DFT results

A Mo atom (bonded to O and 4 Cl, and to Al and Ru of the surface) of intact adsorbed MoOCl4 on bare RuAl(110) (coverage 1.00 per nm²) was studied in r2SCAN+rVV10 (remark: at best metastable, as a reacted form is lower), where its Mo–O bond length equals 1.90 angstrom, its length of the shortest molybdenum–chlorine bond equals 2.30 angstrom, its largest bonded Mo–Cl distance equals 2.65 angstrom, its molybdenum–aluminum bond distance to the surface equals 2.63 angstrom, its molybdenum–ruthenium bond distance to the surface equals 2.78 angstrom and its Δz above the uppermost heavy atom of the adsorbate-free surface equals 2.1 angstrom.